Q: What does r2SCAN give for a neutral Sc vacancy in Sc5Sb3S (P63/mcm) (site 4d at 1/3 2/3 0, Sc-rich)?
A: The unrelaxed formation energy is 1.39 eV and the change of net moment is 1.4 μB.